First-principles data

clean monoclinic HfO2(001) slab, N atom (bonded to N and O) of intact adsorbed N2O, at a coverage of 0.95/nm² by PBEsol ΔSCF on r2SCAN+rVV10 geometries (remark: its lab check passed, but had no case like this; the surface is metastable, as it has a lower form; less sure, as electrons probably drifted into a level that the hole pulls down) -> N 1s core-level binding energy (CLBE, from the surface's pre-adsorption vacuum level, aligned to one measured peak) 407.00 eV
hydroxylated (-111) surface of monoclinic ZrO2 with 4.5 bridging OH groups per nm², N atom (bonded to C and N, and to Zr of the surface) of intact adsorbed 1,2,4-triazole, at a coverage of 0.75/nm² by r2SCAN ΔSCF on r2SCAN+rVV10 geometries (remark: its lab check passed, but had no case like this) -> N 1s core-level binding energy (CLBE, from the surface's pre-adsorption vacuum level, aligned to one measured peak) 405.09 eV
bare Co(0001), N atom (bonded to 3 H, and to Co of the surface) of intact adsorbed NH3, coverage 1.19 per nm² by r2SCAN ΔSCF on r2SCAN+rVV10 geometries -> EB(N 1s) (EF = 0, calibrated to one experimental line) 399.94 eV
hydroxylated wurtzite ZnO(10-10) with 3.0 on-top OH, 3.0 μ-OH and 3.0 H2O per square nanometre, N atom (in C8H25HfN4; bonded to 2 C and Hf; one of 3 alike) of reacted Hf(NMe2)4 (turned into C8H25HfN4 (with H from the slab, on O)), at a coverage of 0.75/nm² by HSE06 ΔSCF on r2SCAN+rVV10 geometries (remark: its lab check passed, but had no case like this; other products may be lower) -> N 1s core-level binding energy (CLBE, from the surface's pre-adsorption vacuum level, aligned to one measured peak) 402.46 eV
bare β-Si3N4(0001), surface N atom (bonded to 3 Si, and to Ti of the adsorbate; 0.1 Å below the adsorbate-free surface's top heavy atom) beside intact adsorbed Ti(NMe2)4, coverage 0.67 per nm² by PBEsol ΔSCF on r2SCAN+rVV10 geometries (remark: its lab check passed, but had no case like this; the surface is metastable, as it has a lower form; at best metastable, as a reacted form is lower) -> N 1s core-level binding energy (CLBE, from the surface's pre-adsorption vacuum level, aligned to one measured peak) 403.41 eV, ΔEB(N 1s) relative to the substrate line 0.59 eV
clean, distorted cubic TaN(100) surface, surface N atom (bonded to 5 Ta, and to Ti of the adsorbate; 0.6 Å below the adsorbate-free surface's top heavy atom) beside intact adsorbed TiCl4, at a coverage of 0.65/nm² by r2SCAN ΔSCF on r2SCAN+rVV10 geometries (remark: its lab check passed, but had no case like this; the thin slab distorts; the surface is metastable, as it has a lower form; the slab is probably too thin, so it may be 0.4 eV off) -> EB(N 1s) (EF = 0, calibrated to one experimental line) 398.08 eV, ΔEB(N 1s) relative to the substrate line -0.34 eV, initial-state contribution to the N 1s core-level shift relative to the substrate peak -0.41 eV, N 1s final-state shift vs. the substrate line 0.07 eV
clean C54-TiSi2(001), N atom (in C9H24N3Ti; bonded to 2 C and Ti, and to Ti of the surface) of reacted Ti(NEtMe)4 (split into C9H24N3Ti (on Si and Ti) and C3H8N (on Ti)), at a coverage of 0.64/nm² by RPBE ΔSCF on r2SCAN+rVV10 geometries (remark: its lab check passed, but had no case like this; the thin slab distorts; the surface is metastable, as it has a lower form; other products may be lower) -> EB(N 1s) (EF = 0, calibrated to one experimental line) 398.29 eV
clean AlN(10-10), surface N atom (bonded to 3 Al, and to Si of the adsorbate; 0.1 Å above the adsorbate-free surface's top heavy atom; one of 2 alike) beside reacted trisilylamine (split into H7NSi3 (on N) and 2 × H (on Al)), at a coverage of 1.08/nm² by r2SCAN ΔSCF on r2SCAN+rVV10 geometries (remark: its lab check passed, but had no case like this; other products may be lower) -> N 1s core-level binding energy (CLBE, from the surface's pre-adsorption vacuum level, aligned to one measured peak) 402.17 eV, ΔEB(N 1s) relative to the substrate line 1.06 eV, initial-state contribution to the N 1s core-level shift relative to the substrate peak 0.82 eV, N 1s final-state shift vs. the substrate line 0.24 eV
bare TiN(100), surface N atom (bonded to 5 Ti, and to W of the adsorbate; level with the adsorbate-free surface's top heavy atom) beside the adsorbed product of the step W(NtBu)2(NMe2)2 → W(NtBu)2(NMe2)* + NMe2*, coverage 0.86 per nm² by PBEsol ΔSCF on r2SCAN+rVV10 geometries (remark: its lab check passed, but had no case like this; the product may have lower forms) -> EB(N 1s) (EF = 0, calibrated to one experimental line) 397.92 eV, ΔEB(N 1s) relative to the substrate line 0.49 eV
hydroxylated anatase TiO2(001), with 4.7 terminal OH per nm², N atom (bonded to 2 H and N, and to Ti of the surface; one of 2 alike) of intact adsorbed N2H4, coverage 0.78 per nm² by PBEsol ΔSCF on r2SCAN+rVV10 geometries (remark: the real surface's full reconstruction is left out) -> N 1s core-level binding energy (CLBE, from the surface's pre-adsorption vacuum level, aligned to one measured peak) 406.57 eV
m-phase ZrO2(010) film between TiN(001) contacts with 5.5 added oxygen atoms per square nanometer, N atom (bonded to 1 N at 1.36 Å and 3 Ti at 2.03 to 2.04 Å; bonded to the added N; in the electrode's outer plane) at N on O's site (0.7 Å outside the electrode's outer plane) in a stack by LAK ΔSCF on r2SCAN geometries (remark: atoms' shifts narrowly missed their lab check; one small model of the interface; includes a wider rearrangement of the stack; atoms move off their sites) -> N 1s core-electron binding energy (CEBE) from the Fermi level, with one-line calibration to experiment 397.21 eV, N 1s core-level shift (CLS) referenced to the mean binding energy within the electrode in the absence of the defect 0.09 eV
clean GaN(10-10), surface N atom (bonded to 3 Ga, and to Al of the adsorbate; 0.1 Å above the adsorbate-free surface's top heavy atom) beside reacted AlMe2(OiPr) (split into C4H10AlO (on Ga and N) and CH3 (on Ga)), at a coverage of 1.01/nm² by HSE06 ΔSCF on r2SCAN+rVV10 geometries (remark: its lab check passed, but had no case like this; other products may be lower) -> N 1s core-level binding energy (CLBE, from the surface's pre-adsorption vacuum level, aligned to one measured peak) 402.00 eV, ΔEB(N 1s) relative to the substrate line 0.21 eV
Ru(0001) surface with a 1/4 ML p(2×2) oxygen adlayer in hcp hollow sites, N atom (in C8H20N2Si; bonded to 2 C and Si, and to Ru of the surface) of reacted SiH2(NEt2)2 (split into C8H20N2Si (on O and Ru) and 2 × H (on Ru)), at a coverage of 0.57/nm² by r2SCAN ΔSCF on r2SCAN+rVV10 geometries (remark: its lab check passed, but had no case like this; other products may be lower) -> EB(N 1s) (EF = 0, calibrated to one experimental line) 398.49 eV
α-cristobalite SiO2(101) with 4.9 single silanols per nm², N atom (in a molecule with no bond to the surface; bonded to C and W; one of 2 alike) of intact adsorbed W(NtBu)2(NMe2)2, coverage 0.61 per nm² by PBEsol ΔSCF on r2SCAN+rVV10 geometries (remark: its lab check passed, but had no case like this) -> N 1s core-level binding energy (CLBE, from the surface's pre-adsorption vacuum level, aligned to one measured peak) 402.84 eV
hydroxylated β-Ga2O3(010), with 5.8 terminal OH and 5.8 bridging OH per nm², N atom (in NH2; bonded to 2 H, and to Ga of the surface; accepting an H bond from O) of the adsorbed product of the step OH* + NH3 → NH2* + H2O, coverage 0.73 per nm² by HSE06 ΔSCF on r2SCAN+rVV10 geometries (remark: its lab check passed, but had no case like this; the product may have lower forms) -> N 1s core-level binding energy (CLBE, from the surface's pre-adsorption vacuum level, aligned to one measured peak) 403.17 eV
bare Mo(110), N atom (in C10H24N3W; bonded to 2 C and W) of reacted W(NtBu)2(NMe2)2 (split into C10H24N3W (on Mo) and C2H6N (on Mo)), coverage 0.65 per nm² by PBEsol ΔSCF on r2SCAN+rVV10 geometries (remark: its lab check passed, but had no case like this; other products may be lower) -> EB(N 1s) (EF = 0, calibrated to one experimental line) 398.63 eV